Calculated properties

Calculations on Ga3LaMg4 [P4/mmm] with DFT (PBEsol) yield an elastic constant C33 of 99.69 GPa, an elastic constant C44 of 39.79 GPa, a Poisson's ratio (Hill average) of 0.226, a longitudinal speed of sound in a polycrystal of 4.923 km/s, a transverse speed of sound in a polycrystal of 2.928 km/s and an elastic Debye temperature of 343.7 K. With DFT (PBEsol), we obtain for Sn4Si3C [P3m1] an elastic constant C33 of 156.8 GPa, an elastic constant C44 of 31.31 GPa, a Poisson's ratio (Hill average) of 0.276, a Vickers hardness (empirical estimate) of 5.443 GPa, a longitudinal speed of sound in a polycrystal of 4.864 km/s and a transverse speed of sound in a polycrystal of 2.706 km/s. With DFT (PBEsol), we obtain for RhZr4Ge [I422] an elastic constant C33 of 166.9 GPa, an elastic constant C44 of 46.82 GPa, a Drude plasma energy (mean over directions) of 2.580 eV, a Drude plasma energy (along c) of 3.701 eV, a resistivity times mean free path, ρλ (mean over directions) of 20.42 10⁻¹⁶ Ω m² and a resistivity times mean free path, ρλ (in the basal plane) of 34.17 10⁻¹⁶ Ω m². With DFT (PBEsol), we obtain for NbCs2F4 [I4/mmm] an elastic constant C33 of 60.59 GPa, an elastic constant C44 of 1.74 GPa, a highest zone-centre vibration of the computed cell of 458.6 cm⁻¹ and a Poisson's ratio (Hill average) of 0.401. Calculations on Cu2Au2La [I4/mmm] with DFT (PBEsol) yield an elastic constant C33 of 140.6 GPa, an elastic constant C44 of 7.14 GPa, a Drude plasma energy (mean over directions) of 4.873 eV, a Drude plasma energy (in the basal plane) of 4.833 eV, a Drude plasma energy (along c) of 4.950 eV and a resistivity times mean free path, ρλ (mean over directions) of 14.12 10⁻¹⁶ Ω m². Calculations on Ti2Zr3TaN6 [P-3m1] with DFT (PBEsol) yield an elastic constant C33 of 462.4 GPa, an elastic constant C44 of 208.4 GPa, a Poisson's ratio (Hill average) of 0.255, a longitudinal speed of sound in a polycrystal of 7.902 km/s, a transverse speed of sound in a polycrystal of 4.531 km/s and an elastic Debye temperature of 679.4 K. Calculations on AlIn2P2As [P-3m1] with DFT (PBEsol) yield an elastic constant C33 of 124.1 GPa, an elastic constant C44 of 47.34 GPa, a Drude plasma energy (mean over directions) of 5.324 eV, a Drude plasma energy (in the basal plane) of 5.312 eV, a Drude plasma energy (along c) of 5.347 eV and a resistivity times mean free path, ρλ (mean over directions) of 13.23 10⁻¹⁶ Ω m². Calculations on NbW4 [I4/m] with hybrid DFT (HSE06) yield an elastic constant C33 of 523.4 GPa, an elastic constant C44 of 122.7 GPa, a Poisson's ratio (Hill average) of 0.298, a longitudinal speed of sound in a polycrystal of 5.328 km/s, a transverse speed of sound in a polycrystal of 2.859 km/s and an elastic Debye temperature of 376.1 K.